Simulation summary

DFT (r2SCAN) gives the (100) surface of CoCu2 in C2/m (12.2 Å film) a calculated band-gap energy of 0.0 eV.
optB88-vdW gives orthorhombic CoNiCu in Imm2, No. 44 a cell volume per atom of 11 Å3/atom.
HSEsol predicts that Ho3ScN4 in Pm-3m (remark: not the ground state) has a calculated highest occupied to lowest unoccupied eigenvalue gap of 0.102 eV and a highest spin moment of any atom of 3.966 μ_B.
DFT (PBEsol) gives monoclinic HfTaSi₄ in C2/m, No. 12 a cell volume per atom of 15 Å3/atom.